## ordered YAl<sub>0.5</sub>Ga<sub>0.5</sub>WO<sub>6</sub> in P-3
r2SCAN results
theoretical band gap: 3.71 eV

## NaAsH2 in Cm
RPA@r2SCAN results
remark: doubtful: it includes the strain energy of another functional's geometry
heat of formation: -0.16 eV/atom

## Sc<sub>4</sub>Te<sub>3</sub>SeS<sub>3</sub> in C2
LDA results
theoretical band gap: 0.96 eV

## Ti<sub>6</sub>PdIn in Pm-3
SCAN+rVV10 results
V/N: 16.6 Å³ per atom

## La<sub>4</sub>N<sub>2</sub>O<sub>3</sub> in C2/m
PBEsol results
electron band mass: 1.08 mₑ

## CrIr<sub>3</sub> in P2/m
PBEsol results
remark: not the ground state; doubtful: it relaxed to a cell whose proportions differ from the given one's by over 8%
N(E) within ~0.4 eV of E<sub>F</sub>: 1.018 states/eV per atom
maximum local spin moment: 0.626 μ_B

## Al2PSb in Pmc21, -1.2% uniaxial strain along [001]
r2SCAN+D3(BJ)-ATM results
ΔE vs. the undeformed cell: 1.538 meV per atom
σ<sub>uniaxial</sub> (tensile > 0): -1.685 GPa

## SrSn2Bi in P4/mmm
LAK results
remark: doubtful
mean Fermi velocity ⟨v<sub>F</sub>⟩: 6.737 10⁵ m/s

## ordered CaIn<sub>2</sub>Si<sub>1.5</sub>Ge<sub>0.5</sub> in Cm
r2SCAN results
N(E) within ~0.4 eV of E<sub>F</sub>: 0.126 states/eV per atom
maximum zone-centre phonon frequency ω<sub>max</sub> of the modelled cell: 305.8 1/cm
ΔH<sub>mix</sub> relative to CaIn<sub>2</sub>Ge<sub>2</sub> (P-3m1) and CaIn<sub>2</sub>Si<sub>2</sub> (P-3m1): 0.327 meV per atom

## CdPb<sub>2</sub>S<sub>3</sub> in Immm, biaxially strained by +1.6% in the (001) plane
r2SCAN results
lowest q = 0 optical phonon frequency ν<sub>opt</sub> (minus sign if imaginary): -65.52 1/cm
mean electronic dielectric constant ε<sub>∞</sub>: 11.40
zero-frequency electronic refractive index (directional average): 3.376

## TiVN in P4/nmm
r2SCAN results
lattice constant a: 3.038 Å
c: 7.137 Å
theoretical density: 5.688 g/cm3
mean nearest-neighbour distance: 1.987 Å

## ordered In<sub>0.2</sub>Ga<sub>0.8</sub>As in I-4
PET-OMAD-S (machine-learned potential) results
V/N: 23.7 Å³ per atom

## LiZn<sub>2</sub>GaAl in I-4m2
PBEsol results
N(E) within ~0.2 eV of E<sub>F</sub>: 0.378 states/eV per atom

## Al5BN6 in P31m, +3% uniaxial strain along [0001], other dimensions held
DD-RSH-CAM results
theoretical band gap: 6.48 eV

## Mg<sub>2</sub>PbO<sub>4</sub> in Fd-3m
PBEsol results
isotropic Poisson ratio (VRH): 0.334
longitudinal sound velocity v<sub>l</sub> (polycrystalline): 5.639 km s⁻¹
transverse wave speed c<sub>T</sub> in a polycrystalline solid: 2.818 km s⁻¹
Debye temperature from elastic wave velocities: 411.6 K

## TiSi<sub>3</sub>C<sub>4</sub> in R3m
r2SCAN results
hole effective mass (harmonic mean over directions): 0.700 mₑ

## InGa<sub>2</sub>BP<sub>4</sub> in Cm
PBEsol results
heat of formation: -0.18 eV/atom

## CaRhAl5 in P4/mmm
PBEsol results
bulk resistivity at room temperature: 14.7 μΩ cm

## Rh<sub>5</sub>Cd in P4/mmm, uniaxial strain ε = +2.4% along [110]
TASK results
N(E) within ~0.2 eV of E<sub>F</sub>: 1.267 states/eV per atom

## Y<sub>6</sub>Al<sub>2</sub>C in Fm-3m
optB88-vdW results
heat of formation: -0.40 eV/atom

## Cu<sub>3</sub>N in P6<sub>3</sub>22
PBEsol results
theoretical density: 7.996 g/cm3
mean nearest-neighbour distance: 1.960 Å
lattice constant a: 4.729 Å
c: 4.389 Å
average nearest-neighbor distance at the 2-coordinate Cu site: 1.960 Å
experiment: Cu3N (D0_9, Pm-3m): density = 5.84 g/cm³

## tetradymite-type Hf2PTe2 in R-3m
BEEF-vdW results
heat of formation: -1.00 eV/atom

## HfPt<sub>2</sub>Zn in P4/mmm
PET-MAD-S 1.6 (machine-learned potential) results
V/N: 16.0 Å³ per atom

## ordered Mg<sub>0.25</sub>Cd<sub>0.75</sub>At<sub>2</sub> in I-42m
PET-MAD-S 1.6+D3(BJ) (machine-learned potential) results
VRH shear modulus G: 4.40 GPa
polycrystalline Young's modulus (Hill): 11.99 GPa
maximum zone-centre phonon frequency ω<sub>max</sub> of the modelled cell: 245.1 1/cm
ΔH<sub>mix</sub> relative to MgAt<sub>2</sub> (P42/nmc) and CdAt<sub>2</sub> (P42/nmc): 0.893 meV per atom
isotropic Poisson ratio (VRH): 0.361

## Cs<sub>4</sub>AuHCl<sub>2</sub> in P2/m
r2SCAN0 results
theoretical band gap: 4.15 eV

## ordered LaAlSe<sub>0.5</sub>S<sub>1.5</sub> in Pm
PBEsol results
transverse wave speed c<sub>T</sub> in a polycrystalline solid: 2.962 km s⁻¹
Debye temperature from elastic wave velocities: 352.2 K

## Lu2ZnTiO6 in R-3
PBEsol results
lowest q = 0 optical phonon frequency ν<sub>opt</sub> (minus sign if imaginary): 110.0 1/cm
mean electronic dielectric constant ε<sub>∞</sub>: 5.270
zero-frequency electronic refractive index (directional average): 2.296
birefringence (n<sub>e</sub> − n<sub>o</sub>): 0.033

## Fe<sub>3</sub>Ga in Immm, ε = +2% along [010], all other strain components zero
HSE06 results
N(E) within ~0.2 eV of E<sub>F</sub>: 0.354 states/eV per atom
spin polarization near the Fermi level: -37.01 %
maximum local spin moment: 3.152 μ_B
ΔE vs. the undeformed cell: 4.096 meV per atom
σ<sub>uniaxial</sub> (tensile > 0): 4.838 GPa
experiment: unstrained Fe3Ga (Fm-3m): ordered moment = 1.5 μB (for Fe, 298 K, site A)

## ordered AlAs<sub>0.25</sub>Sb<sub>0.75</sub> in P3m1
LDA results
electron band mass: 0.12 mₑ

## Ba<sub>2</sub>Lu<sub>2</sub>O<sub>5</sub> in P4/mmm, at 8 GPa
DSH+SOC results
theoretical minimum vertical band gap: 4.778 eV

## ordered Mg<sub>0.25</sub>Cd<sub>0.75</sub>Se in P3m1
WC results
V/N: 28.0 Å³ per atom

## Sr<sub>2</sub>ScSbO<sub>6</sub> in Fm-3m
vdW-DF3-opt1 results
maximum zone-centre phonon frequency ω<sub>max</sub> of the modelled cell: 809.9 1/cm
isotropic Poisson ratio (VRH): 0.239
longitudinal sound velocity v<sub>l</sub> (polycrystalline): 7.195 km s⁻¹
transverse wave speed c<sub>T</sub> in a polycrystalline solid: 4.215 km s⁻¹
Debye temperature from elastic wave velocities: 590.4 K